Computed values

crystal	symmetry	theory	magnetic moment [Bohr magnetons per atom]
LaTh$_2$	No. 129	r2SCAN meta-GGA	0.00
lanthanum copper oxysulfide	No. 129	r2SCAN meta-GGA	0.00
pyrochlore potassium tantalate	-	r2SCAN meta-GGA	0.00
RbNa$_2$Nb$_3$O$_9$	No. 8	r2SCAN+rVV10	0.00
CaThB$_2$N$_2$	No. 38	r2SCAN meta-GGA	0.00
indium(I) iodide	No. 63	optB86b-vdW	0.00
Tl$_2$CaSe$_2$	No. 166	r2SCAN+rVV10	0.00
Cs4Mo3Re2O18	C2/c	r2SCAN meta-GGA	0.00
NaGaSi$_2$N$_4$	No. 82	r2SCAN+rVV10	0.00
Ti2B2H3	R-3m	r2SCAN meta-GGA	0.00
Ni2AlSi3	P-4m2	r2SCAN meta-GGA	0.00
Bi$_2$Ti$_2$Po$_2$S$_3$	No. 187	DFT-LDA	0.00
KLa$_2$BiO$_6$	No. 164	r2SCAN meta-GGA	0.00
CuIn$_2$	No. 123	DFT (PBEsol)	0.00
chalcopyrite zinc silicon phosphide	-	HSE06+D3	0.00
Rb$_2$MgTiO$_4$	No. 9	r2SCAN+rVV10	0.00